According to HSE06-D3(BJ)//r2SCAN+rVV10 with a CCSD(T) cluster correction, the reaction (O)2Si(SiCl3)Cl* + H2O → (O)2Si(SiCl3)(OH)* + HCl (co-reactant's ligand exchange; following O-H* + Si2Cl6 → O-Si(SiCl3)Cl2* + HCl and then O-H* + O-Si(SiCl3)Cl2* → (O)2Si(SiCl3)Cl* + HCl; the grafted Si is bonded to two O of the surface; SiCl3 = trichlorosilyl) on amorphous SiO2 with a surface OH density of 4.1 nm⁻² (1.45 nm² surface cell) (remark: r2SCAN+rVV10 missed its lab check on barriers; a higher saddle may lie on the way; one patch of a glass that a learned potential made) has a ΔE‡ relative to the adsorbed reactants of 0.91 eV, a transition state energy ETS referenced to the non-interacting reactants of 0.42 eV and a ΔE‡_rev (adsorbed products → TS) of 0.89 eV. At the r2SCAN+rVV10 level, the etch step Br2(g) → Br (on a further Si) + Br (on a further Si), with the surface's Si-Si parted, and Si-H formed (the first reaction of Br2 near the Si-Si back bond of (*Si)SiBr3; once the site has reacted with 2 HBr) on hydrogen-passivated Si(100)-2×1 surface with one hydrogen atom on each dimer atom (1.18 nm² supercell) (remark: this method missed its lab check on barriers; another bond may react more easily) shows a reaction barrier measured from the adsorbed initial state of 1.10 eV, a transition state energy ETS referenced to the free reactants of 0.73 eV, an activation energy of the reverse reaction of 1.47 eV and an effective barrier (largest energy rise from an earlier to a later state along the pathway) of 1.10 eV.